First-principles data

Sc6Zn5Si (Cmmm)
functional: PET-MAD-S 1.6 (machine-learned potential)
volume: 18.3 Å³/atom

Ni5Cu3In4 (P3m1), at 16 GPa
functional: PBEsol
volume: 12.6 Å³/atom